{"compound": "K2 Na2 O1 Se1", "space_group": "P4mm, no. 99", "system": "-0.8% biaxial strain in the (100) plane", "method": "DD-r²SCANH", "calculated direct band gap [eV]": 4.191}
{"compound": "Sc2As", "space_group": "P4/nmm", "method": "DFT (PBEsol)", "remark": "without LO-TO splitting", "highest-frequency Γ mode without LO–TO splitting [1/cm]": 299}
{"compound": "Sr2Y2CuAgSe6", "space_group": "Amm2", "method": "MACE-MPA-0 (machine-learned potential)", "V/N [Å3/atom]": 25.5}
{"compound": "Pb2 Sn1 Te4 Zn1", "space_group": "P2/m, no. 10", "method": "DFT (r2SCAN)", "wavenumber of the lowest-lying optical phonon at the Brillouin zone centre (negative if imaginary) [1/cm]": -55.96}
{"compound": "Ga1 Pd2 Sr1 Zn1", "space_group": "I-4m2, no. 119", "method": "PET-OMAD-S (machine-learned potential)", "Hill-averaged shear modulus GH [GPa]": 21.36, "modulus of elasticity (Hill average) [GPa]": 58.92, "elastic modulus C11 [GPa]": 109.1, "elastic modulus C12 [GPa]": 52.29, "elastic modulus C13 [GPa]": 75.91, "elastic modulus C33 [GPa]": 119.6}
{"compound": "Ba3 Pb2 S8 Sr1", "space_group": "C2, no. 5", "method": "HISS", "calculated band-gap energy [eV]": 3.18}
{"compound": "Pt3GeSi2", "space_group": "Cm", "method": "DFT (PBEsol)", "remark": "doubtful: it relaxed to a cell whose proportions differ from the given one's by over 8%", "V/N [Å3/atom]": 16.1}
{"compound": "Nb1 Pt1 Rh1 Ru1", "space_group": "Pmmm, no. 47", "system": "on the lattice of MoRuRhPt", "method": "DFT (r2SCAN)", "D(E) averaged from about 0.2 eV below to about 0.2 eV above EF [states/eV per atom]": 0.466, "avg. Fermi velocity vF [10⁵ m/s]": 5.744, "direction-averaged Drude plasma frequency [eV]": 5.646, "orientation-averaged ρλ product [10⁻¹⁶ Ω m²]": 10.27}
{"compound": "Ag1 Hf2 Ti1", "space_group": "P4/mmm, no. 123", "method": "MACE-MPA-0 (machine-learned potential)", "bulk modulus B0 [GPa]": 115}
{"compound": "anatase-type ZrO2", "space_group": "I41/amd", "system": "at 8 GPa", "method": "hybrid DFT (HSE06)", "unit-cell parameter a [Å]": 3.963, "lattice parameter c [Å]": 10.48, "D_calc [g cm⁻³]": 4.975, "avg. NN distance rNN [Å]": 2.043, "shortest O nearest-neighbour distance [Å]": 2.043, "longest O bond length in the first coordination shell [Å]": 2.123, "experiment": "ZrO2 (phase not stated) at ambient pressure: density 6.1 g/cm³ (structural zirconia ceramic)"}
{"compound": "Al1 In1 O3", "space_group": "R3m, no. 160", "system": "+1.5% uniaxial strain along [11-20]", "method": "DD-PBE0", "calculated direct band gap [eV]": 4.780}
{"compound": "Fr2GeCl4", "space_group": "I4/mmm", "method": "DFT (PBEsol)", "θD^el [K]": 139.9}
{"compound": "As1 Ga1 In1 P1", "space_group": "Pmm2, no. 25", "system": "-2.4% uniaxial strain along [001]", "method": "DFT (PBEsol)", "calculated band-gap energy [eV]": 0.34}
{"compound": "Al1 O2 P1 S2", "space_group": "P1, no. 1", "method": "MS2", "calculated direct band gap [eV]": 4.268}
{"compound": "Ag2 Pb1 Se1 Te2", "space_group": "Cmc21, no. 36", "method": "DFT (PBEsol)", "V/N [Å3/atom]": 31.6}
{"compound": "Mg3 N3 Ta1", "space_group": "Cmcm, no. 63", "system": "-1% biaxial strain in the (100) plane", "method": "MACE-MPA-0 (machine-learned potential)", "wavenumber of the lowest-lying optical phonon at the Brillouin zone centre (negative if imaginary) [1/cm]": 48.86}